Computed values

Calculations on BaFe2H6 [#191] with r²SCAN yield a field gradient Vzz (H) of -0.50 ×10²¹ V/m², a field gradient's asymmetry (H) of 0.48, a quadrupole coupling size (H) of 0.035 MHz and a highest NQR line (H) of 0.030 MHz.
Calculations on AgNiAuO4 [#74] with r2SCAN+U yield a bulk over shear modulus of 5.18, a longitudinal sound speed of 4.58 km/s, a transverse sound speed of 1.80 km/s, a mean sound speed of 2.03 km/s, a Debye temperature of 262 K and a minimum lattice thermal conductivity of 0.85 W/(m K).
With r²SCAN, we obtain for WMoCr [#107] a nearest neighbours (Mo–Cr) of 2.64 Å and a nearest neighbours (W–Cr) of 2.64 Å.
With r²SCAN, we obtain for Li2CuRuF8 [#65] a hole mass (along c) of 1.5 m_e.
With r²SCAN, we obtain for TaAl14 [#136] a wavelength (dip in reflectance) of 530 nm and a reflectance (dip in reflectance) of 77 %.
With r2SCAN+rVV10, we obtain for C6H16Ag2Br4N2 [#14] a shear modulus of 7.0 GPa, a Young's modulus of 18.4 GPa, a Poisson ratio of 0.32, a density of 3.10 g/cm³, a hydrostatic bulk modulus of 16.0 GPa and a universal anisotropy index of 0.71.
With r²SCAN, we obtain for KTlCr2O8 [P-3] a field gradient Vzz (K) of -0.22 ×10²¹ V/m², a field gradient's asymmetry (K) of 0.00, a quadrupole coupling size (K) of 0.320 MHz, a highest NQR line (K) of 0.160 MHz, a field gradient Vzz (Tl) of -8.39 ×10²¹ V/m² and a field gradient's asymmetry (Tl) of 0.00.
Calculations on La8Bi3SbTe4 [#166] with r2SCAN+rVV10 yield a band centre from the Fermi level (filled shells, Te 5s) of -12.13 eV, an electrons per atom (filled shells, Te 5p) of 4.4 and a band centre from the Fermi level (filled shells, Te 5p) of -3.92 eV.
With r²SCAN, we obtain for SrIrIn4 [#51] a plasma frequency of 3.35 eV, a rms Fermi velocity of 6.72 ×10⁵ m/s, a resistivity times mean free path of 31.1 ×10⁻¹⁶ Ω m², a lowest plasma frequency of 2.74 eV, a highest plasma frequency of 4.15 eV and a resistivity times mean free path along best axis of 20.7 ×10⁻¹⁶ Ω m².
With r²SCAN, we obtain for Cs2PdPoO6 [#164] an electrons per atom (filled shells, O 2p) of 4.9 and a band centre from the valence band top (filled shells, O 2p) of -1.87 eV.
Calculations on La2YSe3 [#164] with r2SCAN+rVV10 yield a reflectance (450 nm) of 16 %, a reflectance (550 nm) of 33 %, a reflectance (633 nm) of 51 % and a reflectance (650 nm) of 56 %.
With r²SCAN, we obtain for Hf4CuZn3 [#123] a mean Bader basin volume (Hf) of 16.3 Å³, a mean Bader basin volume (Cu) of 18.0 Å³ and a mean Bader basin volume (Zn) of 18.7 Å³.
Calculations on Zr [P63/mmc] with r²SCAN yield a shear modulus of 27.8 GPa, a Young's modulus of 75.5 GPa, a Poisson ratio of 0.36, a density of 6.42 g/cm³, a hydrostatic bulk modulus of 89.3 GPa and a universal anisotropy index of 0.35. In experiments on Zr (alpha, hcp, P63/mmc), the Poisson's ratio is 0.34. In experiments on Zr (hcp, P63/mmc), the shear modulus is 34.1 GPa, the Young's modulus is 99 GPa (polycrystal, commercially pure grade 702, may contain Hf) and the density is 6.45 g/cm³. In experiments on Zr (hexagonal, P63/mmc), the bulk modulus is 91 GPa.
With r²SCAN, we obtain for Pd3Pb2Se2 [#166] an absorption of a small sphere in water (400 to 700 nm) of 13 μm²/μm³ and an absorption of a small sphere in water (700 to 1350 nm) of 5.5 μm²/μm³.
Calculations on LiInSnO4 [Imma] with r²SCAN yield a nearest neighbours (Li–O) of 2.03 Å, a nearest neighbours (Sn–O) of 2.07 Å and a nearest neighbours (In–O) of 2.17 Å.
Calculations on NiRh2Te4 [C2/m] with r²SCAN yield an elastic constant (C46) of 3.7 GPa.